[r²SCAN+rVV10] copper(I) iodide [P3m1, no. 156]: hole effective mass in the ab plane = 1.9 m_0, hole effective mass along [001] = 4.3 m_0; vs lab value: CuI (γ, F-43m): hole mass 1.4 m_e
[DFT-r2SCAN] Mg2VAu8 [C2/m]: number of 3d electrons per vanadium atom in filled states = 3.8, centroid of the occupied V 3d PDOS (EF = 0) = -1.53 eV, number of 5d electrons per gold atom in filled states = 9.8, centroid of the occupied Au 5d PDOS (EF = 0) = -4.79 eV